Computed values

1. OSiSr$_{3}$ (Pnma), $\mathrm{Si_{O}}$ center, in the growth regime where the defect forms most readily: r2SCAN+rVV10 with HSE06 band edges formation energy E$_{f}$ of the defect with charge -2 for a Fermi level at the top of the valence band 3.67 eV
2. AgAuSe$_{3}$Te (P2$_{1}$/m), $\mathrm{V_{Te}}$ center, in the growth regime where the defect forms most readily: r2SCAN+rVV10 with HSE06 band edges formation energy E$_{f}$ of the defect with charge -2 for a Fermi level at the top of the valence band 2.46 eV, formation energy E$_{f}$ of the defect with charge -3 for a Fermi level at the top of the valence band 3.15 eV, formation energy E$_{f}$ of the defect with charge -4 for a Fermi level at the top of the valence band 3.89 eV